Calculations on the (1 1 0) surface plane of AlRu4Ta2Ti (P4/mmm) (8.7 Å film) with r2SCAN meta-GGA yield a work function of 4.6 eV.
Calculations on a 2D form of Sn2NbS4Se2 (C2/m) (3 layers) with r2SCAN meta-GGA yield a work function of 5.7 eV.
Calculations on the (1 1 0) surface plane of Ni2CoB (Cmcm) (10.3 Å film) with r2SCAN meta-GGA (remark: doubtful) yield a work function of 4.7 eV.
With DFT (PBEsol), we obtain for the (10-10) surface plane of AlCu11 (P-62m) (11.4 Å film) a work function of 4.5 eV.
With HSEsol, we obtain for the (1 0 0) surface plane of Au3GeSb (P-1) (8.5 Å film) a work function of 4.6 eV.
Calculations on the (1 0 0) surface plane of NiPtRhW (I-4m2) (9.5 Å film) with r2SCAN-L yield a work function of 5.0 eV.
With HSE06 hybrid DFT, we obtain for a (110) slab of InNbZr2 (about 12 Å thick, with Pb for the outermost In) a work function of 4.3 eV.
Calculations on a 2D form of Sn3Se4 (R-3m) (1 layer) with rVV10 yield a work function of 5.4 eV.
With DFT (PBEsol), we obtain for the (11-20) surface of Ti3NiS6 (R-3) (5.8 Å film) a work function of 5.3 eV.
With DFT-LDA, we obtain for the (1 1 0) surface plane of Ga2ZrHf (I4_1md) (6.8 Å film) a work function of 4.6 eV.
With MS0, we obtain for a (11-20) slab of AlGaZn2Zr2 (about 8 Å thick) a work function of 4.4 eV.
Calculations on the (1 1 0) surface plane of AlAuTa2 (P4/mmm) (4.0 Å film) with DFT-LDA yield a work function of 4.4 eV.
Calculations on the (1 0 0) surface plane of Pt2Ti2Mg (P4/mbm) (7.5 Å film) with r2SCAN meta-GGA yield a work function of 4.2 eV.
Calculations on the (1 1 0) surface plane of AlRu3Ta2 (P4/mmm) (8.8 Å film) with BEEF-vdW yield a work function of 4.8 eV.
Calculations on a (101) film of VPd3Cu2 (about 13 Å thick ({301} on the underlying tetragonal axes), with Au for the outermost Cu) with mBEEF yield a work function of 4.8 eV.
With DFT (PBEsol), we obtain for the (11-20) surface plane of Sc2AsSe (R-3m) (3.8 Å film) a work function of 3.5 eV.
Calculations on the (1 0 0) surface plane of GaCuSrN (P4/nmm) (3.7 Å film) with r2SCAN+SOC (remark: doubtful) yield a work function of 2.4 eV.
Calculations on the (1 1 0) surface plane of CuAgLa2 (P4/mmm) (7.9 Å film) with HSE06 hybrid DFT yield a work function of 2.9 eV.
With HSE06 hybrid DFT, we obtain for the (1 1 0) surface plane of CuPd4 (I4/mmm) (7.7 Å film) a work function of 5.1 eV.
With DFT-LDA, we obtain for the (0 0 1) surface plane of SnZr2 (Pnma) (9.1 Å film) a work function of 3.2 eV.
Calculations on the (10-10) surface of LaPt2Ga (P63/mmc) (15.2 Å film) with r2SCAN+SOC yield a work function of 3.7 eV.
With DFT-LDA, we obtain for the (1 0 0) surface plane of InNi2Te (Pbcm) (7.9 Å film) a work function of 4.7 eV.
With DFT-LDA, we obtain for the (1 0 1) surface plane of In4Ca9 (I4/m) (9.8 Å film) a work function of 2.5 eV.
With HSE06 hybrid DFT, we obtain for the (11-20) surface plane of Cu2CaBaSi2 (P-3m1) (4.1 Å film) (remark: doubtful) a work function of 3.0 eV.
Calculations on an As-on-Se substitution in a sheet of ZrSeTe (1 in 12) with DFT (PBEsol) (remark: doubtful: the k-points may have missed a band edge, or a crossing of bands) yield a work function of 5.2 eV.
Calculations on the (1 0 1) surface plane of Cu2PSe4 (I-42m) (4.8 Å film) with MS-B86bl yield a work function of 5.3 eV.
Calculations on the (10-11) surface plane of Fe2Sb3 (R-3c) (10.4 Å film) with DFT (PBEsol) yield a work function of 4.5 eV.
With BEEF-vdW, we obtain for the (100) surface of TaV2Co5 (I4/mmm) (3.6 Å film) a work function of 4.5 eV.
Calculations on the (1 1 0) surface plane of Pt2Mo (Immm) (11.3 Å film) with HSE06 hybrid DFT yield a work function of 5.4 eV.
Calculations on the (0 1 0) surface plane of Pt2TaSi3 (Pmc2_1) (9.3 Å film) with r2SCAN+SOC yield a work function of 4.2 eV.
Calculations on the (10-10) surface plane of AlZnNi4Zr2 (P-3m1) (7.0 Å film) with HISS yield a work function of 3.7 eV.
With r2SCAN+rVV10, we obtain for the (1 1 0) surface plane of InIr2Ti (P4/mmm) (10.5 Å film) a work function of 4.7 eV.